DFT results

Compound  Space group  Theory  Volume [Å³ per atom]
CaSrZr2O6  Amm2  MACE-MPA-0+D3(BJ) (machine-learned potential)  14.6